Simulation summary

[r2SCAN+rVV10] a free-standing (100) film of 7 cation layers cut from antipolar orthorhombic (Pbca) HfO2, indexed on a 10.0 × 5.2 × 5.0 Å cell, bare (remark: not checked against measurements): effective CN in cation plane 1, counted from the surface of higher vacuum energy = 4.9, effective CN in cation plane 3, counted from the surface of higher vacuum energy = 6.2
[r2SCAN+rVV10] β-Si3N4(0001) with NH2 and NH coverages of 6.0 and 6.0 nm⁻², band of the bend of NH bonded to two Si (the higher in wavenumber of 2 such; one mode per cell) at the reacting site before the step N-MoF5* + N2H4 → N-MoF4(NHNH2)* + HF (earlier: MoF6 binds at N-H and loses F as HF; one surface proton had also moved), cell area 1.5 nm² (remark: not checked against measurements): infrared intensity per cell for polarization perpendicular to the surface = 4.7 km/mol
[hybrid DFT (HSE06)] wurtzite AlN (P6_3mc), aluminum-site zirconium paired with a vacancy on the nitrogen sublattice, charge -1, spin 1/2, about Cs symmetry, nucleus: Al with 3 N at 1.92 to 1.95 Å, 2.85 Å from the atom with the most spin, mean of 2 alike (remark: the isotropic part lacks core polarization): a_iso(²⁷Al) = 199 MHz, b(²⁷Al) = (A_∥ − A_iso)/2 = 14.1 MHz
[vdW-DF2] ZyALD (CpZr(NMe2)3) on clean Ru(0001), molecularly adsorbed at 0.99 per nm² (remark: partly dissociated, with a bond stretched by over 18%): shortest bond length between an Zr atom of the adsorbate and an Ru atom of the surface = 2.82 Å
[DFT (r2SCAN)] amorphous indium gallium oxide with an atomic In:Ga ratio of 1:2, Ga atom (bonded to 4 O; 3.25 Å from the defect) at interstitial H (charge -1; as H on metal; nearest metals In at 1.8 Å, Ga at 1.9 Å, Ga at 2.6 Å, In at 2.7 Å and Ga at 3.2 Å) (remark: such values missed their lab check; a learned potential made the glass; usually not the lowest form at this charge): ⁷¹Ga quadrupole coupling C_Q (eQV_zz/h) = -9.9 MHz, quadrupolar asymmetry = 0.81
[B3LYP-D4/C-PCM with 12 explicit outer waters] water-solvated [In(C2H3O2)3(H2O)3] complex, octahedral, singlet, ligand bound by 3 carboxyl O; ligand, in any protonation state: acetate: avg. d(In–O_carboxyl) = 2.192 Å, ⟨r(In–OH2)⟩ = 2.192 Å, number of hydrogen bonds donated to outer-sphere water molecules = 3, number of H-bonds accepted from outer-shell waters = 7
[DFT (r2SCAN)] corundum (Al2O3), interstitial nitrogen, spin state with total moment 0 μB for defect charge +3 and 1 μB for defect charge +2 (remark: the same atoms are lower as another defect; a lower electronic state was found; such energies were too low in their lab check): vertical luminescence energy for conduction-band electron capture, initial defect charge +3 = 1.54 eV, vertical optical transition energy for hole ionization at q = +3 = 5.61 eV
[LC-ωPBE-D3(BJ)/SMD//B3LYP-D4] the aqueous cleavage of the Zr-O bond of Zr(OH)3-OZr(OH)3 (a cluster model of ZrO2) by HF2⁻, 6 further explicit waters, etchant at 1 mol/L, a path on which the metal first binds the new group (remark: this method missed its lab check; the change with temperature is unreliable; the metal has fewer neighbors than in many solids, so may react far more easily than its film; the metal may hold too few waters; ωB97M-V's barriers on metals are below measured ones; forms with a further bridge, which can be much lower, were left out): decadic logarithm of the Eyring–Polanyi rate per bond in s⁻¹ at 80 °C with etchant at 1 mol dm⁻³ = 3.9
[r2SCAN with semicore states] amorphous multicomponent oxide with In, Ga and Zn cations in a mole ratio of 2:3:1, 36 Ga atoms, defect-free, melt-quenched sample 6 (remark: such values missed their lab check; a learned potential made the glass): site-averaged absolute value of C_Q for ⁷¹Ga (all Ga sites) = 18.9 MHz, magnitude of the ⁷¹Ga quadrupole coupling constant C_Q averaged over the 23 atoms with 4 O nearest neighbors = 20.2 MHz, magnitude of the ⁷¹Ga quadrupole coupling constant C_Q averaged over the 13 atoms with 5 O nearest neighbors = 16.7 MHz
[RPBE//r2SCAN+rVV10] hydroxylated anatase TiO2(001), with 4.7 terminal OH per nm², reaction O-H* + O-TiI3* → (O)2TiI2* + HI (later ligand exchange; following O-H* + TiI4 → O-TiI3* + HI; the grafted Ti is bonded to one O and one OH of the surface), 1.28 nm² cell (remark: not checked against measurements): reaction energy including product desorption = -0.28 eV, reaction energy to the adsorbed products, before desorption = -0.14 eV, desorption energy of the gas-phase product = -0.14 eV
[PBEsol ΔSCF on r2SCAN+rVV10 geometries] bare β-Ga2O3(010), Cl atom (bonded to 2 Ga of the surface) of the adsorbed product of the step TiCl4 → TiCl3* + Cl*, coverage 0.73 per nm² (remark: its lab check passed, but had no case like this; the surface is metastable, as it has a lower form; the product may have lower forms): Cl 2p3/2 BE (vs. E_vac of the adsorbate-free surface, one-point calibration to experiment) = 205.34 eV
[DFT (r2SCAN)] Pb at the Σ3 (111)[1-10] symmetric tilt grain boundary in fcc Cu, one solute atom per 0.66 nm² (remark: this method missed its lab check): min E_seg vs. substitutional solute in bulk Cu (E_seg < 0: segregation favored) = 0.03 eV
[r2SCAN ΔSCF] amorphous In2O3, In atom (neighbours O at 2.12, 2.18, 2.29, 2.31 and 2.63 Å; H at 1.72 Å; nearest metal In at 3.38 Å; 1.72 Å from the defect) at interstitial H (charge -1; as H on metal; nearest metals In at 1.7 Å, In at 3.1 Å, In at 3.1 Å, In at 3.2 Å and In at 3.5 Å) (remark: not checked against measurements; a learned potential made the glass; usually not the lowest form at this charge; includes a lasting rearrangement of the glass; without the cell's charged background, about 0.2 eV higher per unit of positive charge): ΔBE(In 3d) relative to the In mean in the defect-free film = -0.01 eV
[DD-r2SCAN + one-dimensional multiphonon theory with HSE06 coupling] cubic Y2O3 (Ia-3), Ti on Y's site, on the Y site with 6 O neighbours at a mean 2.28 Å, net spin 1 μB at charge 0 and 2 μB at charge -1 (remark: other routes probably dominate; such values missed their lab check badly, and real capture can be far faster): direct non-radiative multiphonon capture cross-section for electrons at 300 K, defect initially in charge state 0 = 5.5e-18 cm²
[r2SCAN+rVV10] organosilicate glass (SiCOH) with CH2 as a quarter of its bridges (modelled as Si32C16O48H32), reaction Si-O + H2S → Si-SH + H-O of one molecule with one Si-O bond, at one 1.63 Å bond picked for a low transition state, with the attacked Si bonded to 3 O and 1 C, and the leaving O to 2 Si at an angle of 138° to the bond, in the product (remark: the glass is a bond-switching model): QTAIM charge of the attacked Si center = 3.02 e, leaving O Bader charge = -1.49 e, Bader charge q of the S from the incoming molecule = -0.66 e, transferred-H Bader charge = 0.63 e
[r2SCAN on HSE06 geometries] Si-I, substitutional gold paired with interstitial manganese, charge -1, spin 5/2, about C3v symmetry, nucleus: Si with 4 Si at 2.36 Å, 4.51 Å from the atom with the most spin, mean of 3 alike (remark: sensitive to the k-mesh): net spin within the atom's Voronoi cell = 0.007 electrons